Calculated properties

According to ωB97M-V with measured sublimation enthalpies, the reaction WF6(g) + 3 HCHO(g) → W(s) + 3 CO(g) + 6 HF(g) (remark: this method missed its lab check) has a reaction enthalpy at 298 K of 1.86 eV.
According to ωB97M(2) with measured sublimation enthalpies, the reaction Ni(Me-amd)2(g) + 4 O2(g) → Ni(s) + 4 CO2(g) + 4 HCN(g) + 7 H2(g) (Me-amd: N,N'-dimethylacetamidinate) (remark: the same calculation in ωB97M-V missed its lab check) has a reaction enthalpy at 298 K of -11.19 eV.